First-principles data

With r²SCAN+D3(BJ), we obtain for Ge1 S1 Se3 Sn1 (P3m1) (+1.6% biaxial strain in the (0001) plane) an energy relative to the unstrained cell of 5.390 meV/atom and a mean in-plane stress, positive in tension of 2.232 GPa.
Calculations on SiSn (I-4) (+0.8% biaxial strain in the (001) plane) with SevenNet-l3i5 (machine-learned potential) yield an energy relative to the unstrained cell of 0.847 meV/atom and a mean in-plane stress, positive in tension of 0.615 GPa.
With GFN1-xTB (tight binding), we obtain for C1 Ge4 Si1 Sn4 (P1) (+0.5% biaxial strain in the (001) plane) an energy relative to the unstrained cell of 0.418 meV/atom and a mean in-plane stress, positive in tension of 0.588 GPa.
With r2SCAN, we obtain for Hf2 Mg1 Ni9 (P4/mmm) (+2.4% biaxial strain in the (001) plane) (remark: doubtful) an energy relative to the unstrained cell of 10.20 meV/atom.
Calculations on S3 Ti1 (P2$_1$/m) (+1.8% shear strain between [100] and [010]) with r²SCAN+D3(BJ) yield an energy relative to the unstrained cell of 0.660 meV/atom and a shear stress of 0.643 GPa.
Calculations on Ta1 W3 (Immm) (-1.5% biaxial strain in the (100) plane) with EAM (force field) yield an energy relative to the unstrained cell of 10.43 meV/atom and a mean in-plane stress, positive in tension of -6.854 GPa.
Calculations on YCrO3 (Pnma) (+1.6% uniaxial strain along [100]) with PET-OMat-S (machine-learned potential) (remark: not the ground state) yield an energy relative to the unstrained cell of 2.139 meV/atom and a uniaxial stress, positive in tension of 3.811 GPa.
Calculations on Al5 As4 Sb1 (I$\bar{4}$) (+2.25% uniaxial strain along [001], other dimensions held) with PET-MAD-S 1.6 (machine-learned potential) yield an energy relative to the unstrained cell of 3.745 meV/atom and a uniaxial stress, positive in tension of 2.167 GPa.
With rev-vdW-DF2, we obtain for Se2 Te1 Ti1 (Pm) (+3.6% uniaxial strain along [100], other dimensions held) (remark: doubtful) an energy relative to the unstrained cell of 8.542 meV/atom.
Calculations on B1 AlN (-0.75% uniaxial strain along [001]) with CHGNet 0.3.0+D3(BJ) (machine-learned potential) yield an energy relative to the unstrained cell of 0.510 meV/atom and a uniaxial stress, positive in tension of -2.788 GPa.
With PET-OMat-S (machine-learned potential), we obtain for Ir1 Ni1 Sr1 (Imma) (+0.8% uniaxial strain along [100]) an energy relative to the unstrained cell of 0.624 meV/atom and a uniaxial stress, positive in tension of 1.369 GPa.
With SevenNet-l3i5 (machine-learned potential), we obtain for FePd4Ni4 (C2/m) (+1% biaxial strain in the (100) plane) an energy relative to the unstrained cell of 2.465 meV/atom and a mean in-plane stress, positive in tension of 3.022 GPa.
With r2SCAN, we obtain for Co1 Pt1 Ti6 (I4/mmm) (+2% biaxial strain in the (001) plane) an energy relative to the unstrained cell of 7.806 meV/atom and a mean in-plane stress, positive in tension of 3.997 GPa.
With MACE-MPA-0 (machine-learned potential), we obtain for Mo2 Nb1 Ta1 (Pmmm) (-1% biaxial strain in the (010) plane) an energy relative to the unstrained cell of 3.468 meV/atom and a mean in-plane stress, positive in tension of -3.379 GPa.
Calculations on chalcopyrite AgAlSe$_2$ (I$\bar{4}$2d) (-0.5% biaxial strain in the (001) plane) with PBEsol yield an energy relative to the unstrained cell of 0.218 meV/atom and a mean in-plane stress, positive in tension of -0.281 GPa.
Calculations on tetragonal SiS2 (I-42d) (+1.2% shear strain between [110] and [001]) with PBEsol+D3(BJ) yield an energy relative to the unstrained cell of 0.397 meV/atom and a shear stress of 0.523 GPa.